[r2SCAN+rVV10] Na2LiNp3Se6 [#12]: magnetic moment = 1.0 μB/atom
[r2SCAN+U] NiRhF4 [#2]: magnetic moment = 0.0 μB/atom
[r2SCAN meta-GGA] Ni2Pt2Cu [#71]: magnetic moment = 0.4 μB/atom
[r2SCAN+rVV10] Tl3Np2ZrS6 [#12]: magnetic moment = 0.8 μB/atom
[r2SCAN+rVV10] NaCeAuSe3 [#11]: magnetic moment = 0.0 μB/atom
[r2SCAN meta-GGA] EuAg2 [#74]: magnetic moment = 2.4 μB/atom
[r2SCAN meta-GGA] CeMnIrSi2 [#119]: magnetic moment = 0.0 μB/atom
[r2SCAN+U] Ac2NbVO6 [R-3]: magnetic moment = 0.2 μB/atom
[r2SCAN+U+rVV10] cobalt fluoroborate (Co(BF4)2) [#15]: magnetic moment = 0.3 μB/atom
[r2SCAN+rVV10] Hg2IrF6 [P42/mnm]: magnetic moment = 0.1 μB/atom
[r2SCAN meta-GGA] Mn2TaAl [Fm-3m]: magnetic moment = 1.1 μB/atom
[r2SCAN meta-GGA] MnSc3Se6 [#146]: magnetic moment = 0.4 μB/atom
[r2SCAN meta-GGA] Sc8MgNi2 [#12]: magnetic moment = 0.0 μB/atom
[r2SCAN meta-GGA] Zr2Co3Sn2 [#160]: magnetic moment = 0.0 μB/atom
[r2SCAN+U] Li2MnGeCl6 [#146]: magnetic moment = 0.0 μB/atom
[r2SCAN+rVV10] CeGdO2Br2 [P4mm]: magnetic moment = 1.0 μB/atom